monoclinic Br3Sb in C2/m, No. 12 | PBE+D3(BJ) | a: 6.979 Å | b: 12.10 Å | cell length c: 6.809 Å | mass density: 4.436 g/cc | mean nearest-neighbour (NN) spacing: 2.823 Å | β (conventional cell): 109.7 deg [experimental value: Br3Sb (phase not stated): density 4.35 g/cm³ (298 K)]
β-Si3N4 in P63/m, at 3 GPa | DFT-PBEsol | relative volume change: -1.202 %
rhombohedral Mn3O6Te in R-3, No. 148, ε_[11-20] = -0.5%, uniaxial | DFT-PBEsol | maximum site-projected spin moment: 4.430 μ_B | strain-induced change in total energy: 0.149 meV/atom | uniaxial stress (+ tensile, − compressive): -0.623 GPa
monoclinic La3O6Y in Cm, No. 8, (001)-plane biaxial strain: -1% | DFT-PBEsol (remark: doubtful) | hole eff. mass (directional harmonic avg.): 2.012 m_0
tetragonal CoFeNi in I4mm, No. 107 | DFT-PBEsol | a: 2.453 Å | cell length c: 10.62 Å | mass density: 9.012 g/cc | mean nearest-neighbour (NN) spacing: 2.449 Å
In2GaAlP4 in Cm | DFT-PBE | ΔHf: -0.37 eV atom⁻¹
tetragonal ordered Hf0.25Zr0.75O2 in P-4m2, No. 115, (001)-plane biaxial strain: +1.6% | DFT-r2SCAN | strain-induced change in total energy: 9.870 meV/atom | ⟨σ∥⟩ (tension positive): 8.991 GPa
tetragonal ordered Mo0.5W0.5O3 in P4mm, No. 99, ε_[100] = +1.5%, uniaxial | LAK | theoretical minimum direct energy gap: 0.633 eV